Task: estimate the HSE06 on r2SCAN+rVV10 geometries result for rock salt ZnO with Li on 16.7% of the cation sites and Al on 16.7% of the cation sites (stress-free, one quasi-random Zn32Li8Al8O48 cell) (remark: not checked against measurements).
Answer: valence-band maximum relative to that of the wurtzite phase, aligned at the anions -0.30 eV and ΔCBM vs. wurtzite, anion alignment 0.56 eV

Q: What does HSE06 on r2SCAN+rVV10 geometries give for manganese-doped zinc blende ZnO, 33.3 at.% on the cation sublattice (stress-free, Zn32Mn16O48 SQS supercell, one configuration) (remark: not checked against measurements; an electronic state is unsure)?
A: The valence-band maximum relative to that of the wurtzite phase, aligned at the anions is 0.01 eV and the ΔCBM vs. wurtzite, anion alignment is -0.12 eV.

Task: estimate the HSE06 on r2SCAN+rVV10 geometries result for ZB Al0.67Sc0.33N containing 8.33% zinc and 8.33% titanium (cation basis) (stress-free, Al24Sc16Ti4Zn4N48 SQS supercell, one configuration) (remark: not checked against measurements).
Answer: valence-band maximum relative to that of the wurtzite phase, aligned at the anions 0.04 eV and ΔCBM vs. wurtzite, anion alignment 0.02 eV

Task: estimate the HSE06 on r2SCAN+rVV10 geometries result for rock salt Al0.67Sc0.33N with As on 8.33% of the anion sites (stress-free, Al32Sc16N44As4 SQS supercell, one configuration) (remark: not checked against measurements).
Answer: valence-band maximum relative to that of the wurtzite phase, aligned at the anions 1.23 eV and ΔCBM vs. wurtzite, anion alignment -0.36 eV